Crystal; Symmetry; Method; Remark; Cell volume per atom [Å³ per atom]
trigonal AlVC2; P3m1; optB88-vdW; -; 11.1
orthorhombic PtPdK4H4; Cmmm; mBEEF; -; 21.5
L12 PtCu3; -; EAM (force field); -; 11.8
SnMoSe4; Cm; rVV10; -; 24.5
Sn2SeTe; Pmmn; PET-OMat-S (machine-learned potential); -; 30.3
trigonal BeS; P-3m1; r2SCAN+D3(BJ); -; 15.6
monoclinic CuAuRb2Te2; C2/m; PBEsol+D3(BJ); -; 33.9
cubic PdYP; F-43m; GGA-PBEsol; -; 19.6
tetragonal GaAg2BSe4; I-4; PBEsol+D3; -; 21.3
orthorhombic La3P2Te; Immm; r2SCAN meta-GGA; -; 29.9
triclinic AuSH; P-1; rVV10; doubtful: it relaxed to a cell whose proportions differ from the given one's by over 8%; 19.4
Ba2MgZnGe2; P-4m2; GGA-PBEsol; -; 26.4
CsRbTeSe; P3m1; r2SCAN meta-GGA; -; 46.7
monoclinic V5Zr; P2/m; r2SCAN meta-GGA; -; 14.8
trigonal NaRbTeCl6; P312; r2SCAN meta-GGA; -; 33.5
rhombohedral PbTlTeBr; R3m; PET-OMAD-S (machine-learned potential); -; 34.7
trigonal CdZn5Te6; P31m; AM05; -; 29.9
rhombohedral GaLaCO; R-3m; SevenNet-l3i5+D3(BJ) (machine-learned potential); -; 15.4
tetragonal NiRu2W; P4/mmm; MACE-MPA-0 (machine-learned potential); -; 13.5
Ni2As; Immm; DFT-LDA; -; 12.3
tetragonal CuAu6; P4/mmm; r2SCAN meta-GGA; -; 18.1
hexagonal NiMgP; P63/mmc; SevenNet-l3i5 (machine-learned potential); -; 15.0
Sr2PtAl; R3m; BEEF-vdW; -; 34.5
orthorhombic PF3; Ama2; DFT-LDA; -; 15.4